DFT results

crystal	space group	functional	density of states within about 0.2 eV of the Fermi level [states/eV per atom]
TaW2MoP4	P-6m2	HSE06 hybrid DFT	0.332